Calculated properties

crystal & space group & theory & result \\
\hline
N$_2$H$_7$VO$_5$P & P2$_1$, monoclinic & r2SCAN+U+rVV10 & V RMS displacement per axis at 298 K 0.097 Å; P RMS displacement per axis at 298 K 0.090 Å; O RMS displacement per axis at 298 K 0.120 Å; N RMS displacement per axis at 298 K 0.120 Å; H RMS displacement per axis at 298 K 0.186 Å \\
Sn$_3$Zr$_5$ & P6$_3$/mcm, hexagonal & r2SCAN meta-GGA & Zr RMS displacement per axis at 298 K 0.075 Å; Sn RMS displacement per axis at 298 K 0.073 Å \\
LiNb3O8 & P21/c & r2SCAN meta-GGA & Li RMS displacement per axis at 298 K 0.145 Å; Nb RMS displacement per axis at 298 K 0.068 Å; O RMS displacement per axis at 298 K 0.081 Å \\
matlockite-type SrBrF & - & r2SCAN meta-GGA & Sr RMS displacement per axis at 298 K 0.101 Å; Br RMS displacement per axis at 298 K 0.114 Å; F RMS displacement per axis at 298 K 0.108 Å \\
RhSr$_2$BaO$_5$ & Immm, orthorhombic & r2SCAN meta-GGA & Ba RMS displacement per axis at 298 K 0.093 Å; Sr RMS displacement per axis at 298 K 0.072 Å; Rh RMS displacement per axis at 298 K 0.056 Å; O RMS displacement per axis at 298 K 0.092 Å \\
Sr$_4$SiP$_4$ & P4$_2$/nmc, tetragonal & r2SCAN+rVV10 & Sr RMS displacement per axis at 298 K 0.098 Å; Si RMS displacement per axis at 298 K 0.083 Å; P RMS displacement per axis at 298 K 0.094 Å \\
Pb2O3 & P21/c & r2SCAN meta-GGA & Pb RMS displacement per axis at 298 K 0.090 Å; O RMS displacement per axis at 298 K 0.106 Å \\
V$_4$Y$_3$GdO$_{16}$ & C222, orthorhombic & r2SCAN meta-GGA & Gd RMS displacement per axis at 298 K 0.068 Å; Y RMS displacement per axis at 298 K 0.069 Å; V RMS displacement per axis at 298 K 0.067 Å; O RMS displacement per axis at 298 K 0.096 Å \\
Hf4CN3 & Pm-3m & r2SCAN meta-GGA & Hf RMS displacement per axis at 298 K 0.051 Å; C RMS displacement per axis at 298 K 0.058 Å; N RMS displacement per axis at 298 K 0.060 Å \\
RuRhBaO$_6$ & P312, trigonal & r2SCAN meta-GGA & Ba RMS displacement per axis at 298 K 0.101 Å; Rh RMS displacement per axis at 298 K 0.077 Å; Ru RMS displacement per axis at 298 K 0.077 Å; O RMS displacement per axis at 298 K 0.103 Å \\
LaBaSi$_4$N$_7$ & P6$_3$mc, hexagonal & r2SCAN meta-GGA & Ba RMS displacement per axis at 298 K 0.079 Å; La RMS displacement per axis at 298 K 0.066 Å; Si RMS displacement per axis at 298 K 0.061 Å; N RMS displacement per axis at 298 K 0.080 Å \\
Al$_3$Li$_4$Ge$_3$O$_{12}$I & P$\bar{4}$3n, cubic & r2SCAN meta-GGA & Li RMS displacement per axis at 298 K 0.125 Å; Al RMS displacement per axis at 298 K 0.080 Å; Ge RMS displacement per axis at 298 K 0.077 Å; O RMS displacement per axis at 298 K 0.096 Å; I RMS displacement per axis at 298 K 0.141 Å \\
Sc3CrO6 & R-3 & r2SCAN+U & Sc RMS displacement per axis at 298 K 0.060 Å; Cr RMS displacement per axis at 298 K 0.055 Å; O RMS displacement per axis at 298 K 0.069 Å \\
In$_2$Ba$_3$O$_5$Se & P4/mmm, tetragonal & r2SCAN meta-GGA & Ba RMS displacement per axis at 298 K 0.103 Å; In RMS displacement per axis at 298 K 0.075 Å; O RMS displacement per axis at 298 K 0.135 Å; Se RMS displacement per axis at 298 K 0.120 Å \\
LiMgPdSn-type CoFeMnSi & - & r2SCAN meta-GGA & Mn RMS displacement per axis at 298 K 0.055 Å; Fe RMS displacement per axis at 298 K 0.057 Å; Co RMS displacement per axis at 298 K 0.057 Å; Si RMS displacement per axis at 298 K 0.062 Å \\
MgBa$_2$Se$_3$ & Pnma, orthorhombic & r2SCAN+rVV10 & Ba RMS displacement per axis at 298 K 0.104 Å; Mg RMS displacement per axis at 298 K 0.105 Å; Se RMS displacement per axis at 298 K 0.104 Å \\